With r2SCAN ΔSCF on r2SCAN+rVV10 geometries, we obtain for a C atom (in C9H17HfN2; bonded to H, 2 C and Hf; one of 5 alike) of the adsorbed product of the step HfCp(NMe2)3 → Hf(C5H5)(NMe2)2* + NMe2* on Si(100)-p(2×2) (clean, buckled dimers) (coverage 0.85 per nm²) (remark: its lab check passed, but had no case like this; the product may have lower forms) a BE(C 1s) relative to E_vac of the surface prior to adsorption (single-line experimental calibration) of 290.13 eV.

Calculations on S on F's site in rhombohedral YOF in R-3m with r²SCAN yield a minimum S–O interatomic distance in charge state +5 of 1.56 Å, a displacement of S from the lattice site in charge state +5 of 2.25 Å, a minimum S–O interatomic distance in charge state +1 of 1.73 Å and a displacement of S from the lattice site in charge state +1 of 0.66 Å.

Calculations on interstitial H near the interface of amorphous HfO2 on amorphous In2O3 (0.5 Å into the amorphous HfO2 from interface 2, bonded to 1 O at charge +1, bonded to 2 In at charge -1, Fermi level at the VBM of amorphous In2O3, against H2 molecules) with HISS (remark: one site in one model; not checked against measurements) yield a ΔHf (q = 0) of 2.67 eV.

With ωB97X-D3(BJ), we obtain for the encounter complex for gas-phase conversion of Ni(CH₂CHCH₂)₂ and AlCl₃ into Ni(CH₂CHCH₂)Cl and Al(CH₂CHCH₂)Cl₂ by ligand exchange (singlet) a distance between the Ni and C atoms whose bond is broken in the reaction of 2.04 Å, a Mayer bond order (MBO) of the Ni–C bond cleaved during the reaction of 1.49, a distance between the Al and Cl atoms whose bond is broken in the reaction of 2.16 Å, a Mayer bond order (MBO) of the Al–Cl bond cleaved during the reaction of 0.94, a Ni-Cl bond distance (bond that forms during the reaction) of 2.62 Å and a Mayer bond order for the nickel–chlorine bond established in the course of the reaction of 0.24.

Calculations on an O atom (bonded to 2 In and 1 Ga; 2.71 Å from the defect) at interstitial H (charge -1; as H on metal; nearest metals In at 1.8 Å, In at 2.1 Å, Ga at 3.3 Å, Zn at 3.4 Å and In at 3.6 Å) in amorphous InGaZnO_x (In/Ga/Zn molar ratio 2/2/1) with r²SCAN (remark: not checked against measurements; a learned potential made the glass; usually not the lowest form at this charge; without the cell's charged background, about 0.2 eV higher per unit of positive charge; with the core hole its sign may differ) yield an O 1s binding energy shift in the initial-state approximation, relative to the O mean in the pristine film of 0.07 eV and an O 1s BE shift (initial state only, same atom, defective minus pristine) of -0.22 eV.

With transition-state theory on optB88-vdW//r2SCAN+rVV10, we obtain for the reaction [C2H5S]* + MoCl5 → Cl* + [C2H5S]MoCl4 at a full inhibitor layer of ethanethiol (bound by EtSH + OH* → C2H5S* + H2O; 4.5 per nm²) on non-crystalline Al₂O₃ with 7.2 surface OH groups per square nanometer (1.11 nm² cell, gas at 10 Pa) (remark: not checked against measurements; from a constrained structure, not a true saddle; one patch of a glass that a learned potential made; the slab has a lower form; with estimated vibrations) a log10 of the site-normalized net reaction rate in s⁻¹ at 250 °C, with competing channels neglected of 4.1, a log10 of the site-normalized net reaction rate in s⁻¹ at 400 °C, with competing channels neglected of 3.6 and a log10 of the site-normalized net reaction rate in s⁻¹ at 550 °C, with competing channels neglected of 2.6.

Calculations on the reaction ScCp3* → ScCp2* + (Cp)* on Al/Sc-terminated Al3Sc(111) with rev-vdW-DF2 (remark: this method missed its lab check; no saddle, as the path falls straight to the products) yield a ΔE_max of the proposed path vs. adsorbed reactant of 0.06 eV and an Ea,app along the proposed path (gas-phase reactant as reference) of -1.41 eV.

With rev-vdW-DF2, we obtain for the band of the N-H stretch of weakly hydrogen-bonded NH bonded to two Si (one mode per cell) at the reacting site after the step N-H* + SiH3(NiPr2) → N-SiH3* + HNiPr2 on β-Si₃N₄(0001) covered with NH₂ (6.0 nm⁻²) and NH (6.0 nm⁻²) (1.5 nm² cell) (remark: such values missed their lab check in r2SCAN+rVV10; the product may have lower forms) a harmonic vibrational frequency of 3327 cm⁻¹.

Calculations on gas-phase SiH₂⁺ production via e⁻ + Si₂H₃ → SiH₂⁺ + SiH + 2e⁻ (parent molecule: disilenyl radical) with CCSD(T)//ωB97X-D3(BJ) (remark: not checked against measurements) yield a thermodynamic threshold energy at 0 K of 11.47 eV.

With LDA, we obtain for Si-doped wurtzite ZnO with Si on 2.08% of cation sites and charge-compensating vacancies on 2.08% of cation sites (stress-free, one quasi-random Zn46SiO48 cell) (remark: not checked against measurements) a static dielectric constant in the c-plane, strain-clamped of 9.54 and a κ33 (static, fixed strain) of 10.38.

With r2SCAN+rVV10, we obtain for monoclinic (P21/c) ZrO₂ with La on 6.25% and Ga on 6.25% of cation sites and compensating vacancies on 3.12% of O sites (stress-free, one quasi-random Zr28La2Ga2O62 cell) a monoclinic β angle of 97.8 ° and a unit-cell volume per cation site of 35.31 Å3.

Calculations on a Ga atom (bonded to 5 O at 1.86 to 2.02 Å) in amorphous Ga2O3 (defect-free, quenched sample 1) with r2SCAN with semicore states (remark: such values missed their lab check; a learned potential made the glass) yield a ⁷¹Ga quadrupolar coupling constant C_Q of -9.8 MHz.